Relaxed structures from a DFT study of Be on Ga's site at the Ga core of the 30° Shockley partial in GaSb (F-43m)

They can include metastable forms and reference structures, such as a clean host or a free molecule. Learned potentials proposed many of the starting structures, and made any amorphous part.

The defect in the dipole's cell (BeGa287Sb288, charge +1), relaxed in r2SCAN:
576
Lattice="23.1983 -21.2788 1.0439 21.9976 21.2788 -0.9209 0 0 17.3492" pbc="T T T"
Sb 13.516 10.174 -0.384
Ga 16.041 11.048 -0.25
Ga 31.084 11.054 -0.307
Sb 18.606 6.637 -0.193
Sb 26.138 6.624 -0.154
Ga 21.116 7.512 -0.157
Ga 28.635 7.504 -0.216
Sb 21.087 10.167 -0.176
Sb 28.596 10.154 -0.223
Ga 23.593 11.046 -0.17
Sb 16.067 13.715 -0.229
Ga 26.093 14.587 -0.166
Sb 23.715 3.086 -0.065
Ga 18.674 3.984 -0.119
Ga 26.207 3.972 -0.094
Sb 23.592 13.703 -0.137
Ga 18.591 14.594 -0.149
Sb 26.118 17.242 -0.091
Sb 18.652 17.255 -0.064
Ga 21.177 18.154 -0.034
Sb 21.353 -0.449 0.087
Ga 16.462 0.448 0.065
Ga 23.845 0.435 0.076
Ga 21.5 -3.101 0.201
Sb 14.019 -0.485 0.152
Ga 14.038 -3.147 0.304
Ga 29.083 -3.081 0.279
Sb 31.691 -7.512 0.439
Sb 34.218 -3.895 0.433
Ga 11.61 -6.829 0.498
Ga 34.209 -6.586 0.541
Sb 11.628 -4.216 0.506
Sb 9.082 -7.592 0.642
Ga 6.607 -3.134 0.768
Ga 36.771 -3.12 0.877
Sb 6.646 -0.456 0.929
Ga 4.21 0.479 1.038
Sb 37.086 -0.455 1.215
Sb 44.577 -0.457 1.179
Ga 42.101 0.456 1.238
Sb 4.565 3.119 1.298
Ga 7.122 3.984 1.372
Sb 7.178 6.645 1.478
Sb 34.793 3.361 1.638
Ga 37.324 4.09 1.551
Sb 37.361 6.723 1.619
Ga 34.856 0.782 1.711
Ga 9.716 7.491 1.695
Sb 12.361 3.042 1.833
Ga 32.397 7.52 1.754
Sb 32.353 10.168 1.825
Ga 12.253 11.082 1.759
Ga 29.969 3.983 1.938
Sb 14.812 6.632 1.866
Sb 29.903 6.638 1.944
Sb 17.311 10.175 1.933
Sb 10.366 -0.676 2.001
Ga 14.868 3.972 1.953
Sb 22.377 6.626 2.021
Ga 17.329 7.515 1.959
Ga 24.878 7.505 2.01
Sb 24.844 10.158 1.995
Ga 27.343 11.036 1.951
Ga 19.827 11.051 1.989
Sb 19.839 13.71 2.022
Sb 27.332 13.687 1.982
Ga 22.351 14.594 2.042
Sb 19.946 3.092 2.074
Sb 27.487 3.093 2.071
Ga 22.447 3.973 2.087
Sb 22.4 17.252 2.126
Ga 24.908 18.15 2.106
Sb 25.159 -0.45 2.237
Sb 32.614 -0.433 2.225
Ga 27.655 0.445 2.2
Ga 22.769 -17.261 2.337
Sb 17.614 -0.451 2.293
Ga 12.735 0.434 2.264
Ga 20.101 0.443 2.251
Sb 20.26 -18.159 2.361
Sb 22.834 -14.606 2.421
Ga 25.347 -13.723 2.437
Ga 22.835 -6.636 2.443
Sb 22.779 -3.982 2.377
Ga 17.756 -3.104 2.398
Ga 25.282 -3.101 2.386
Ga 17.858 -13.695 2.474
Sb 25.372 -11.063 2.471
Sb 17.857 -11.049 2.51
Ga 20.356 -10.169 2.467
Ga 27.888 -10.185 2.522
Sb 20.334 -7.518 2.455
Sb 27.884 -7.522 2.499
Ga 15.315 -6.664 2.532
Sb 15.275 -4.01 2.481
Sb 30.371 -3.973 2.491
Ga 12.848 -10.224 2.649
Ga 30.402 -6.641 2.583
Ga 10.336 -3.266 2.611
Ga 32.897 -3.084 2.559
Sb 32.939 -11.107 2.69
Sb 12.836 -7.583 2.689
Sb 35.47 -7.514 2.748
Ga 7.827 -6.718 2.823
Sb 7.841 -4.075 2.882
Ga 38.003 -6.67 2.975
Ga 8.107 0.449 2.989
Sb 38.05 -4.002 3.054
Ga 40.593 -3.126 3.151
Sb 3.045 -0.461 3.211
Ga 0.574 0.457 3.274
Sb 40.799 -0.457 3.375
Ga 38.342 0.512 3.424
Sb 8.432 3.064 3.527
Sb 38.513 3.16 3.695
Ga 36.122 7.552 3.823
Ga 10.999 3.878 3.925
Ga 33.606 4.088 3.92
Sb 10.995 6.569 3.897
Sb 33.614 6.721 3.961
Ga 13.515 7.493 4.009
Sb 13.516 10.173 3.956
Ga 31.101 11.042 4.007
Sb 18.6 6.629 4.144
Ga 28.638 7.516 4.11
Sb 28.602 10.166 4.109
Ga 16.038 11.056 4.089
Sb 16.056 13.725 4.116
Sb 16.154 3.088 4.165
Sb 31.17 3.136 4.167
Ga 18.668 3.973 4.221
Ga 26.217 3.975 4.231
Sb 26.145 6.627 4.176
Ga 21.112 7.508 4.18
Sb 21.088 10.165 4.16
Ga 23.595 11.047 4.166
Sb 23.604 13.706 4.197
Ga 18.581 14.597 4.19
Ga 26.108 14.592 4.168
Sb 26.156 17.252 4.242
Sb 23.725 3.089 4.263
Sb 18.631 17.259 4.277
Ga 21.154 18.153 4.304
Sb 28.878 -0.457 4.418
Sb 21.4 -0.45 4.405
Ga 16.297 0.443 4.431
Ga 23.886 0.439 4.386
Ga 31.34 0.503 4.372
Sb 23.998 -18.16 4.499
Ga 19.029 -17.255 4.547
Ga 26.521 -17.262 4.519
Ga 21.513 -3.102 4.534
Sb 13.795 -0.479 4.544
Sb 19.082 -14.6 4.629
Sb 26.593 -14.607 4.609
Ga 21.586 -13.717 4.598
Sb 21.601 -11.061 4.634
Ga 24.109 -10.18 4.636
Sb 24.094 -7.523 4.621
Ga 19.077 -6.645 4.625
Sb 19.021 -3.992 4.563
Sb 26.555 -3.989 4.579
Ga 14.011 -3.128 4.644
Ga 29.068 -3.109 4.627
Ga 29.118 -13.731 4.68
Sb 29.153 -11.067 4.706
Ga 16.604 -10.185 4.692
Sb 16.583 -7.536 4.686
Ga 26.605 -6.647 4.653
Sb 14.117 -11.092 4.783
Ga 31.678 -10.195 4.832
Sb 31.688 -7.517 4.782
Ga 11.548 -6.654 4.841
Sb 34.224 -3.917 4.803
Ga 34.211 -6.607 4.888
Sb 11.524 -3.984 4.857
Sb 9.076 -7.586 4.97
Ga 6.669 -3.148 5.098
Ga 36.777 -3.125 5.228
Sb 6.913 -0.481 5.206
Ga 4.412 0.45 5.329
Sb 44.48 -0.456 5.527
Sb 37.088 -0.462 5.579
Ga 41.998 0.46 5.598
Sb 4.593 3.107 5.625
Ga 7.137 3.976 5.69
Sb 7.189 6.64 5.803
Ga 37.364 4.09 5.924
Sb 37.362 6.721 5.986
Ga 9.722 7.49 6.026
Ga 34.838 0.722 6.103
Sb 34.851 3.31 6.131
Ga 12.254 11.082 6.099
Sb 12.324 3.022 6.189
Sb 14.8 6.615 6.209
Ga 32.365 7.555 6.161
Sb 32.346 10.195 6.17
Ga 14.851 3.948 6.298
Ga 29.922 4.004 6.346
Sb 29.881 6.651 6.285
Ga 17.322 7.504 6.296
Ga 24.881 7.502 6.344
Sb 17.308 10.167 6.267
Sb 24.844 10.155 6.33
Ga 19.826 11.046 6.323
Ga 27.343 11.031 6.289
Sb 27.328 13.68 6.324
Sb 19.955 3.091 6.407
Sb 27.453 3.089 6.419
Ga 22.455 3.972 6.42
Sb 22.38 6.625 6.354
Sb 19.842 13.707 6.351
Ga 22.354 14.594 6.371
Sb 22.406 17.252 6.448
Ga 24.915 18.156 6.426
Ga 20.129 0.443 6.546
Sb 17.649 -0.455 6.564
Sb 25.113 -0.457 6.584
Sb 32.583 -0.458 6.594
Ga 27.594 0.438 6.562
Sb 20.237 -18.16 6.704
Ga 22.753 -17.262 6.676
Sb 22.771 -3.987 6.718
Ga 17.759 -3.108 6.721
Ga 25.272 -3.108 6.726
Sb 22.823 -14.608 6.761
Ga 17.862 -13.697 6.82
Ga 25.336 -13.72 6.776
Sb 25.365 -11.063 6.81
Ga 20.354 -10.172 6.809
Sb 20.328 -7.52 6.799
Sb 27.878 -7.527 6.839
Ga 22.83 -6.641 6.784
Sb 15.278 -4.013 6.8
Sb 30.358 -3.985 6.839
Ga 12.573 0.417 6.764
Sb 17.855 -11.05 6.855
Ga 27.883 -10.189 6.863
Ga 15.322 -6.666 6.856
Ga 30.397 -6.651 6.926
Ga 32.885 -3.111 6.922
Sb 32.941 -11.108 7.028
Ga 12.852 -10.226 6.952
Sb 12.84 -7.586 6.952
Sb 35.47 -7.516 7.098
Ga 10.309 -3.262 7.136
Ga 7.823 -6.733 7.163
Ga 37.996 -6.653 7.324
Sb 7.82 -4.093 7.253
Sb 38.035 -3.982 7.424
Ga 40.581 -3.118 7.499
Sb 3.089 -0.452 7.465
Ga 0.61 0.458 7.539
Ga 7.94 0.476 7.492
Sb 10.293 -0.67 7.748
Sb 40.728 -0.45 7.755
Ga 38.241 0.499 7.891
Sb 8.395 3.087 7.882
Sb 38.511 3.15 8.079
Sb 10.985 6.576 8.238
Ga 36.11 7.58 8.185
Ga 10.979 3.89 8.274
Sb 33.612 6.715 8.324
Ga 13.51 7.494 8.348
Sb 13.517 10.172 8.294
Ga 33.596 4.079 8.377
Ga 16.041 11.052 8.423
Ga 31.082 11.053 8.353
Sb 16.067 13.719 8.446
Sb 16.176 3.085 8.501
Sb 31.155 3.131 8.524
Sb 18.609 6.635 8.479
Sb 26.133 6.623 8.518
Ga 21.119 7.51 8.516
Ga 28.625 7.51 8.467
Sb 21.088 10.166 8.496
Sb 28.594 10.158 8.45
Ga 23.596 11.044 8.503
Sb 23.594 13.701 8.534
Ga 18.591 14.595 8.521
Ga 26.094 14.585 8.505
Sb 23.711 3.085 8.608
Ga 18.679 3.982 8.555
Ga 26.201 3.972 8.588
Sb 26.119 17.241 8.58
Sb 18.652 17.255 8.602
Ga 21.176 18.155 8.633
Sb 28.847 -0.46 8.747
Ga 16.467 0.447 8.739
Ga 23.843 0.433 8.738
Ga 31.3 0.493 8.72
Sb 24.002 -18.161 8.825
Ga 26.527 -17.266 8.842
Sb 14.023 -0.485 8.826
Sb 21.352 -0.449 8.754
Ga 19.023 -17.259 8.9
Sb 26.597 -14.61 8.937
Ga 21.582 -13.721 8.941
Sb 19.006 -3.986 8.903
Sb 26.544 -3.994 8.918
Ga 21.5 -3.101 8.873
Sb 19.078 -14.605 8.977
Ga 29.124 -13.743 9.011
Sb 21.6 -11.065 8.973
Sb 29.154 -11.076 9.042
Ga 16.595 -10.179 9.034
Ga 24.107 -10.183 8.977
Sb 16.569 -7.529 9.028
Sb 24.091 -7.527 8.96
Ga 26.601 -6.651 8.992
Ga 19.064 -6.64 8.965
Ga 14.04 -3.147 8.978
Ga 29.052 -3.109 8.971
Sb 14.096 -11.053 9.128
Sb 31.686 -7.518 9.124
Ga 31.678 -10.196 9.17
Ga 11.611 -6.83 9.17
Ga 34.205 -6.593 9.23
Sb 11.63 -4.217 9.18
Sb 34.229 -3.906 9.159
Sb 9.082 -7.592 9.307
Ga 6.609 -3.137 9.439
Ga 36.774 -3.032 9.595
Sb 6.648 -0.458 9.596
Ga 4.213 0.478 9.702
Sb 44.572 -0.455 9.829
Ga 42.093 0.454 9.89
Sb 36.899 -0.379 10.038
Sb 4.566 3.118 9.969
Ga 7.122 3.984 10.045
Sb 7.179 6.645 10.153
Ga 37.31 4.073 10.29
Sb 37.354 6.707 10.33
Ga 9.716 7.491 10.37
Ga 12.256 11.084 10.436
Sb 12.363 3.041 10.507
Sb 34.828 3.244 10.531
Sb 14.814 6.63 10.541
Ga 32.351 7.585 10.504
Sb 32.339 10.217 10.508
Ga 14.87 3.971 10.627
Sb 29.882 6.645 10.63
Ga 17.332 7.513 10.632
Sb 17.313 10.173 10.604
Ga 27.343 11.037 10.63
Sb 10.365 -0.677 10.674
Ga 29.937 3.993 10.726
Sb 22.378 6.625 10.696
Ga 24.88 7.503 10.69
Sb 24.845 10.157 10.67
Ga 19.829 11.05 10.661
Sb 19.842 13.709 10.692
Sb 27.332 13.688 10.656
Ga 22.353 14.594 10.713
Sb 19.95 3.092 10.75
Sb 27.459 3.091 10.765
Ga 22.452 3.972 10.768
Sb 22.401 17.252 10.793
Ga 24.909 18.149 10.776
Sb 25.115 -0.457 10.917
Sb 32.515 -0.435 10.89
Ga 12.736 0.433 10.938
Ga 20.11 0.443 10.926
Ga 27.594 0.44 10.903
Sb 20.254 -18.163 11.044
Ga 22.762 -17.265 11.011
Sb 17.62 -0.449 10.968
Sb 22.831 -14.61 11.097
Ga 25.343 -13.727 11.111
Sb 25.366 -11.07 11.147
Ga 20.352 -10.174 11.145
Sb 20.328 -7.522 11.131
Ga 22.829 -6.641 11.119
Sb 22.768 -3.988 11.053
Ga 17.759 -3.102 11.073
Ga 25.268 -3.108 11.066
Ga 17.848 -13.7 11.162
Sb 17.853 -11.053 11.19
Ga 27.881 -10.193 11.198
Sb 27.872 -7.533 11.177
Ga 15.317 -6.659 11.209
Sb 15.277 -4.006 11.156
Sb 30.345 -3.989 11.176
Ga 32.848 -3.06 11.238
Ga 12.85 -10.215 11.336
Ga 30.386 -6.649 11.264
Ga 10.336 -3.266 11.285
Sb 32.941 -11.107 11.367
Sb 12.836 -7.574 11.365
Sb 35.477 -7.514 11.429
Ga 34.803 0.734 11.367
Ga 7.829 -6.722 11.496
Ga 38.008 -6.657 11.648
Sb 7.841 -4.078 11.555
Sb 38.065 -3.992 11.73
Ga 8.104 0.447 11.662
Ga 40.613 -3.125 11.825
Sb 3.05 -0.461 11.874
Ga 0.581 0.457 11.928
Sb 40.877 -0.468 12.045
Ga 38.416 0.417 12.117
Sb 8.431 3.062 12.201
Sb 38.523 3.098 12.399
Ga 36.105 7.566 12.523
Ga 10.999 3.877 12.599
Sb 10.995 6.568 12.571
Sb 13.518 10.171 12.631
Ga 33.647 4.173 12.723
Sb 33.587 6.782 12.669
Ga 13.516 7.492 12.684
Ga 31.094 11.056 12.708
Sb 16.155 3.088 12.84
Sb 18.601 6.63 12.819
Ga 28.635 7.52 12.809
Sb 21.088 10.166 12.834
Sb 28.599 10.17 12.79
Ga 23.596 11.048 12.842
Ga 16.041 11.051 12.76
Sb 16.064 13.718 12.782
Ga 26.108 14.594 12.844
Sb 31.217 3.109 12.866
Ga 18.67 3.973 12.897
Ga 26.216 3.974 12.936
Sb 26.143 6.627 12.859
Ga 21.113 7.509 12.856
Sb 23.603 13.707 12.872
Ga 18.588 14.591 12.864
Sb 18.645 17.249 12.948
Sb 26.153 17.253 12.917
Sb 23.724 3.09 12.95
Ga 21.164 18.149 12.977
Sb 28.818 -0.452 13.106
Sb 21.398 -0.449 13.089
Ga 16.301 0.444 13.106
Ga 23.881 0.44 13.082
Ga 31.282 0.435 13.061
Sb 24.001 -18.16 13.168
Ga 19.009 -17.263 13.231
Ga 26.523 -17.262 13.19
Sb 19.022 -3.99 13.24
Ga 21.512 -3.101 13.214
Sb 13.797 -0.477 13.219
Sb 19.083 -14.608 13.309
Sb 26.596 -14.606 13.283
Ga 21.583 -13.721 13.274
Sb 21.599 -11.064 13.31
Ga 24.105 -10.183 13.312
Sb 24.088 -7.527 13.297
Ga 26.597 -6.651 13.329
Ga 19.078 -6.642 13.302
Sb 26.542 -3.996 13.256
Ga 14.012 -3.126 13.319
Ga 29.044 -3.098 13.304
Ga 29.12 -13.729 13.354
Sb 29.155 -11.064 13.38
Ga 16.605 -10.177 13.371
Sb 16.585 -7.53 13.363
Sb 14.12 -11.081 13.467
Ga 31.681 -10.186 13.506
Sb 31.696 -7.508 13.454
Ga 11.547 -6.649 13.519
Sb 11.523 -3.98 13.532
Sb 34.243 -3.883 13.461
Ga 34.214 -6.572 13.553
Sb 9.073 -7.576 13.654
Ga 6.668 -3.15 13.773
Ga 36.812 -3.071 13.896
Sb 6.907 -0.482 13.88
Ga 34.901 0.795 13.895
Ga 4.405 0.45 14.003
Sb 44.531 -0.462 14.197
Sb 37.176 -0.443 14.296
Ga 42.069 0.459 14.253
Sb 4.592 3.108 14.298
Ga 7.136 3.976 14.364
Sb 7.19 6.641 14.478
Ga 37.28 4.063 14.571
Sb 37.36 6.7 14.662
Ga 9.723 7.492 14.7
Ga 12.255 11.089 14.769
Sb 12.323 3.022 14.864
Sb 34.809 3.257 14.884
Sb 14.8 6.615 14.884
Ga 32.374 7.565 14.895
Sb 17.309 10.166 14.942
Sb 32.345 10.201 14.866
Ga 14.849 3.948 14.973
Ga 29.978 3.98 15.043
Sb 22.379 6.627 15.032
Sb 29.893 6.638 14.962
Ga 17.322 7.504 14.971
Ga 24.881 7.504 15.025
Sb 24.843 10.157 15.008
Ga 19.826 11.046 15
Ga 27.341 11.034 14.97
Sb 19.843 13.706 15.03
Sb 27.326 13.683 15.002
Ga 22.355 14.594 15.049
Sb 32.776 -0.358 15.15
Sb 19.952 3.093 15.086
Sb 27.487 3.095 15.109
Ga 22.451 3.974 15.102
Sb 22.407 17.252 15.127
Ga 24.915 18.156 15.105
Sb 17.648 -0.454 15.242
Ga 20.128 0.444 15.229
Ga 22.763 -17.259 15.348
Sb 25.119 -0.452 15.281
Ga 27.6 0.446 15.267
Sb 20.256 -18.158 15.373
Sb 22.832 -14.604 15.434
Ga 25.342 -13.715 15.45
Sb 22.773 -3.985 15.397
Ga 17.759 -3.106 15.398
Ga 25.273 -3.103 15.406
Ga 12.571 0.417 15.438
Ga 17.849 -13.7 15.489
Sb 17.856 -11.053 15.529
Sb 25.371 -11.058 15.484
Ga 20.353 -10.171 15.485
Ga 27.888 -10.179 15.537
Sb 20.329 -7.519 15.475
Sb 27.887 -7.517 15.511
Ga 15.321 -6.663 15.533
Ga 22.83 -6.639 15.461
Sb 15.278 -4.011 15.476
Sb 30.378 -3.96 15.496
Ga 32.882 -3 15.534
Ga 12.847 -10.218 15.633
Sb 12.839 -7.58 15.629
Ga 30.405 -6.627 15.591
Sb 32.943 -11.106 15.7
Sb 35.473 -7.508 15.759
Ga 7.821 -6.729 15.848
Ga 10.307 -3.261 15.812
Sb 7.818 -4.09 15.932
Ga 38.006 -6.666 15.989
Sb 38.061 -4.002 16.067
Ga 40.604 -3.124 16.169
Sb 3.094 -0.452 16.15
Ga 0.616 0.458 16.229
Ga 7.935 0.475 16.168
Sb 10.289 -0.669 16.424
Sb 40.84 -0.462 16.415
Ga 38.398 0.509 16.458
Sb 8.392 3.086 16.557
Sb 38.53 3.159 16.705
Ga 36.056 7.557 16.832
Ga 10.977 3.89 16.948
Be 33.63 4.07 16.936
Sb 10.984 6.576 16.912
Sb 33.628 6.531 16.963
Ga 13.509 7.495 17.021
Sb 16.172 3.085 17.176
Sb 31.357 3.204 17.172
Ga 31.442 0.561 17.283
Sb 28.964 -0.427 17.407
Sb 24.007 -18.159 17.501
Ga 26.531 -17.265 17.518
Ga 19.033 -17.252 17.562
Sb 19.088 -14.598 17.641
Sb 26.6 -14.608 17.612
Ga 21.589 -13.714 17.611
Sb 21.608 -11.058 17.646
Ga 24.114 -10.174 17.65
Sb 24.104 -7.517 17.633
Ga 19.061 -6.642 17.64
Sb 19.006 -3.988 17.579
Sb 26.57 -3.975 17.59
Ga 29.126 -13.74 17.685
Sb 29.157 -11.071 17.714
Ga 16.586 -10.188 17.704
Sb 16.567 -7.536 17.702
Ga 26.615 -6.634 17.663
Sb 14.089 -11.072 17.797
Ga 31.68 -10.192 17.841
